Computed values

| crystal | symmetry | case | method | result |
|---|---|---|---|---|
| BiMgZnInO6 | R3, rhombohedral | carriers: electrons | DFT-HSE06 | HSE06 conduction-band effective mass in the light-mass direction 0.28 m₀; effective mass m* of electrons along the axis of largest mass from the HSE06 hybrid functional 0.31 m₀; assured HSE06 electron DOS effective mass 0.28 m₀; electron complexity factor (HSE06) 1; assured Nv*K* for electrons (HSE06) 1; smallest HSE06 direct gap between the first and second conduction bands near the band edge (up to 5 eV) 4.60 eV |
| Mg3Zn3In2N2S6 | Pca21, orthorhombic | carriers: electrons | DFT-HSE06 | HSE06 conduction-band effective mass in the light-mass direction 0.18 m₀; assured HSE06 electron DOS effective mass 0.40 m₀; electron complexity factor (HSE06) 1.5; assured Nv*K* for electrons (HSE06) 1.5; smallest HSE06 direct gap between the first and second conduction bands near the band edge 1.78 eV; smallest HSE06 direct gap between the first and second conduction bands near the band edge (up to 5 eV) 1.78 eV |
| HgCdS2 | Pna21, orthorhombic | carriers: electrons | DFT-HSE06 | HSE06 conduction-band effective mass in the light-mass direction 0.12 m₀; effective mass m* of electrons along the axis of largest mass from the HSE06 hybrid functional 0.13 m₀; assured HSE06 electron DOS effective mass 0.12 m₀; electron complexity factor (HSE06) 0.9; assured Nv*K* for electrons (HSE06) 0.9; smallest HSE06 direct gap between the first and second conduction bands near the band edge 1.56 eV |
| ZnInNS | Pca21, orthorhombic | carriers: electrons | DFT-HSE06 | HSE06 conduction-band effective mass in the light-mass direction 0.14 m₀; effective mass m* of electrons along the axis of largest mass from the HSE06 hybrid functional 0.17 m₀; assured HSE06 electron DOS effective mass 0.15 m₀; electron complexity factor (HSE06) 0.9; assured Nv*K* for electrons (HSE06) 0.9; smallest HSE06 direct gap between the first and second conduction bands near the band edge 2.26 eV |